Computed values

Calculations on 1T-ZrTe2 in P-3m1 with HSEsol yield a computed band gap of 0.00 eV. With HSEsol, we obtain for TiMo2S6 in P-31m, trigonal (on the lattice of Hf2TiS6) a computed band gap of 0.00 eV. Calculations on C16H4Cl4N4 in P-1 (at 2 GPa) with r2SCAN+D3(BJ)-ATM yield a computed band gap of 1.64 eV. With HSE06, we obtain for MnCu5 in Cmmm a computed band gap of 0.00 eV.